r²SCAN gives Bi2LiNa5O8 (space group Cmmm) an E_onset (α = 10 μm⁻¹) of 2.145 eV, a reflectance at 589 nm of 19.25 %, a n(589 nm) of 2.470, an imaginary refractive index (589 nm) of 0.441, a n(193 nm) of 1.686 and an imaginary refractive index (193 nm) of 1.036. TASK predicts that Bi2SrO6 (space group P-31m) has an E_onset (α = 10 μm⁻¹) of 3.147 eV, a reflectance at 589 nm of 12.41 %, a n(589 nm) of 2.087, an imaginary refractive index (589 nm) of 0.000, a n(193 nm) of 2.023 and an imaginary refractive index (193 nm) of 0.698. N12 predicts that a neutral Fe antisite on the Ca site in TaFeCaO5 (space group C2/c) (32-atom cell) has an E_onset (α = 10 μm⁻¹) of 2.164 eV, a reflectance at 589 nm of 22.28 %, a n(589 nm) of 2.716, an imaginary refractive index (589 nm) of 0.410, a n(193 nm) of 1.562 and an imaginary refractive index (193 nm) of 1.124. GGA-PBEsol predicts that Zn2Mg2CdO5 (space group C2) has an E_onset (α = 10 μm⁻¹) of 2.760 eV, a reflectance at 589 nm of 13.49 %, a n(589 nm) of 2.101, an imaginary refractive index (589 nm) of 0.313, a n(193 nm) of 2.044 and an imaginary refractive index (193 nm) of 0.607. r²SCAN predicts that Zn2Ag2TeO6 (space group C2/m) has an E_onset (α = 10 μm⁻¹) of 3.833 eV, a reflectance at 589 nm of 13.00 %, a n(589 nm) of 2.128, an imaginary refractive index (589 nm) of 0.013, a n(193 nm) of 1.759 and an imaginary refractive index (193 nm) of 0.914. HSE gives CsHg2TlTe3Se (space group P1) an E_onset (α = 10 μm⁻¹) of 2.242 eV, a reflectance at 589 nm of 30.19 %, a n(589 nm) of 3.433, an imaginary refractive index (589 nm) of 0.143, a n(193 nm) of 1.739 and an imaginary refractive index (193 nm) of 1.494. In the lab, Mg2Si (Fm-3m) shows a refractive index of 4 (at 550 nm, approximate value). GGA-PBEsol gives Mg2Si (space group Fm-3m) an E_onset (α = 10 μm⁻¹) of 1.940 eV, a reflectance at 589 nm of 56.95 %, a n(589 nm) of 6.914, an imaginary refractive index (589 nm) of 1.269 and an imaginary refractive index (193 nm) of 2.043. HSE predicts that Sr2GeAs2 (space group P21/c) has an E_onset (α = 10 μm⁻¹) of 1.633 eV, a reflectance at 589 nm of 35.22 %, an imaginary refractive index (589 nm) of 1.112, a n(193 nm) of 1.523 and an imaginary refractive index (193 nm) of 2.059. HSE gives BeCd4MgS3Te3 (space group Cm) an E_onset (α = 10 μm⁻¹) of 3.416 eV, a reflectance at 589 nm of 20.56 %, a n(589 nm) of 2.659, an imaginary refractive index (589 nm) of 0.034, a n(193 nm) of 2.317 and an imaginary refractive index (193 nm) of 1.799. GGA-PBEsol predicts that Zn4STe2Se (space group Pm) has an E_onset (α = 10 μm⁻¹) of 2.643 eV, a reflectance at 589 nm of 27.93 %, a n(589 nm) of 3.228, an imaginary refractive index (589 nm) of 0.198, a n(193 nm) of 1.669 and an imaginary refractive index (193 nm) of 2.270. WC gives Al2SeSTe (space group Cc) an E_onset (α = 10 μm⁻¹) of 2.759 eV, a reflectance at 589 nm of 24.49 %, a n(589 nm) of 2.959, an imaginary refractive index (589 nm) of 0.000, a n(193 nm) of 1.940 and an imaginary refractive index (193 nm) of 2.119. HSE predicts that Sn2HfIn4O12 (space group P1) has an E_onset (α = 10 μm⁻¹) of 4.636 eV, a reflectance at 589 nm of 11.11 %, a n(589 nm) of 2.000, an imaginary refractive index (589 nm) of 0.000, a n(193 nm) of 2.228 and an imaginary refractive index (193 nm) of 0.526. HSE gives Be2Si2NAs3 (space group C2) an E_onset (α = 10 μm⁻¹) of 2.982 eV, a reflectance at 589 nm of 28.19 %, a n(589 nm) of 3.263, an imaginary refractive index (589 nm) of 0.029, a n(193 nm) of 2.460 and an imaginary refractive index (193 nm) of 2.629. r²SCAN predicts that Os2RuP12 (space group P-1) has an E_onset (α = 10 μm⁻¹) of 2.139 eV, a reflectance at 589 nm of 42.47 %, a n(589 nm) of 4.702, an imaginary refractive index (589 nm) of 0.426, a n(193 nm) of 2.243 and an imaginary refractive index (193 nm) of 3.022. GGA-PBEsol predicts that Pb3Mg2Se3Te2 (space group Imm2) has an E_onset (α = 10 μm⁻¹) of 1.462 eV, a reflectance at 589 nm of 55.93 %, a n(589 nm) of 5.791, an imaginary refractive index (589 nm) of 2.538, a n(193 nm) of 1.356 and an imaginary refractive index (193 nm) of 2.120. Experiment gives ZnO (P63mc) a refractive index of 2.029 (wurtzite, 300 K, one of two principal indices). GGA-PBEsol predicts that wurtzite ZnO (space group P63mc) has an E_onset (α = 10 μm⁻¹) of 2.336 eV, a reflectance at 589 nm of 14.53 %, a n(589 nm) of 2.161, an imaginary refractive index (589 nm) of 0.349, a n(193 nm) of 2.067 and an imaginary refractive index (193 nm) of 0.542.